Simulation summary

Q: What does PBE+D3(BJ) give for Mo1 S3 Se1 V1 (P3m1, no. 156) (+0.75% uniaxial strain along [1-100])?
A: The lattice constant a is 3.193 Å, the lattice constant c is 12.04 Å, the density is 5.054 g/cm³, the mean distance to the nearest neighbour is 2.392 Å, the shortest distance from Se to its first shell of neighbours is 2.482 Å and the longest distance from Se to its first shell of neighbours is 2.487 Å.

Task: estimate the PBEsol result for Al3 As2 P1 (P3m1, no. 156).
Answer: lowest optical phonon at the zone centre (negative if imaginary) 65.29 cm⁻¹, mean electronic relative permittivity 9.076, long-wavelength refractive index (mean over directions) 3.013 and birefringence (extraordinary less ordinary index) 0.000

Task: estimate the r²SCAN result for Ga7 Te10 (R32, no. 155) (+1.2% uniaxial strain along [1-100]).
Answer: calculated band gap 1.2 eV

Task: estimate the SevenNet-0 (machine-learned potential) result for C4 Si3 Ta1 (P3m1, no. 156).
Answer: elastic constant C44 78.99 GPa